Compound & Space group & Case & Method & Remark & Surface energy [J/m2] & expt. \\
\hline
Hg$_2$PBr (11-20) surface & R3m & 4.3 Å film & PET-OMat-S (machine-learned potential) & - & 0.0 & - \\
MnP-type PdSi & Pnma & (100) surface, 16.6 Å film & MACE-MPA-0 (machine-learned potential) & - & 1.5 & - \\
Al$_2$GaP$_2$As (11-20) surface & P3m1 & 3.9 Å film & GGA-PBEsol & - & 0.7 & - \\
thorite (ThSiO$_4$) & - & (110) slab, 12.6 Å film & r²SCAN+D3(BJ)-ATM & - & 1.4 & - \\
Cr2AsSb & Pmn21 & (100) surface, 7.3 Å film & PET-OMat-S (machine-learned potential) & - & 1.0 & - \\
B11 TiAg (100) surface & P4/nmm & 5.7 Å film & RPBE & doubtful: it includes the strain energy of another functional's geometry & 1.5 & - \\
TiNbO$_4$ (100) surface & P-42$_1$m & 7.2 Å film & MACE-MPA-0 (machine-learned potential) & - & 0.7 & - \\
body-centered cubic Mo (111) surface & - & 7.2 Å film & spline MEAM (force field) & - & 3.2 & Mo (bcc, Im-3m): mean surface energy 2.2 J/m² \\
ZrO2 & Pca21 & (010) surface, 15.2 Å film & GGA-PBEsol & - & 1.8 & ZrO2 (monoclinic, P21/c): mean surface energy 2.9 J/m² (surface enthalpy, hydrated surface, averaged over facets, calorimetry on nanoparticles) \\
SrCaSi & Pnma & (010) surface, 9.8 Å film & GGA-PBE & doubtful: it includes the strain energy of another functional's geometry & 0.7 & - \\
AgSe (010) surface & C2/c & 4.1 Å film & LDA & - & 0.8 & - \\
marcasite-type RuSb$_2$ (010) surface & - & 10.0 Å film & r²SCAN & doubtful: it includes the strain energy of another functional's geometry & 1.2 & - \\
Lu4S5O & C2 & (100) surface, 14.7 Å film & PET-MAD-S 1.6 (machine-learned potential) & - & 0.7 & - \\
TiNiAl4 & Amm2 & (010) surface, 3.9 Å film & GGA-PBEsol & - & 1.6 & - \\
rutile GeO2 & P42/mnm & (100) surface, 8.8 Å film & GGA-PBE & doubtful: it includes the strain energy of another functional's geometry & 0.8 & - \\
W$_6$C$_5$ (110) surface & C2/m & 13.1 Å film & GGA-PBE & doubtful: it includes the strain energy of another functional's geometry & 2.2 & - \\
Y$_2$CH$_2$ (11-20) surface & P-3m1 & 5.4 Å film & PET-OMAD-S (machine-learned potential) & - & 1.7 & - \\
Al$_2$AsP (010) surface & Pmc2$_1$ & 6.8 Å film & PBE+D3(BJ) & doubtful: it includes the strain energy of another functional's geometry & 0.9 & - \\
In$_2$Ga$_2$AlAs$_5$ (010) surface & Cm & 6.2 Å film & SCAN & doubtful: it includes the strain energy of another functional's geometry & 0.7 & - \\
NiRu (110) surface & P4/mmm & 7.2 Å film & PET-OMat-S (machine-learned potential) & - & 2.5 & - \\
GeSi$_2$N$_4$ (100) surface & P2$_1$/m & 13.5 Å film & LDA & doubtful: it includes the strain energy of another functional's geometry & 2.3 & - \\
low quartz (SiO$_2$) & - & (0001) slab, 7.4 Å film & CHGNet 0.3.0 (machine-learned potential) & - & 2.2 & SiO2 (quartz, P3121): mean surface energy 0.78 J/m² (powder) \\
SrFe$_2$As$_2$ (101) surface & I4/mmm & 3.8 Å film & r²SCAN & doubtful: it includes the strain energy of another functional's geometry & 0.7 & - \\
In (10-10) surface & P6$_3$/mmc & 8.6 Å film & GGA-PBEsol & - & 0.4 & In (I4/mmm): mean surface energy 0.63 J/m² (generally measured just below melting point) \\
MgZnTe$_2$ (110) surface & Pmc2$_1$ & 11.6 Å film & GGA-PBE & - & 0.2 & - \\
LaB$_5$C (110) surface & P4mm & 5.9 Å film & GGA-PBE & - & 2.0 & - \\
CoCu (100) surface & C2/m & 8.2 Å film & GGA-PBE & - & 1.5 & - \\
alpha-GeTe (11-20) surface & - & 4.2 Å film & LDA & - & 0.4 & - \\
InAlCTe (11-20) surface & R3m & 3.6 Å film & PBE+D4 & doubtful: it includes the strain energy of another functional's geometry & 0.6 & - \\
TaSiC$_2$ (11-20) surface & P3m1 & 6.4 Å film & GGA-PBE & - & 1.8 & - \\
TiGe$_2$O$_6$ (001) surface & C2 & 5.9 Å film & MACE-MPA-0+D3(BJ) (machine-learned potential) & - & 1.6 & - \\
Ti$_4$CN (100) surface & I-4m2 & 4.2 Å film & LDA & - & 2.3 & - \\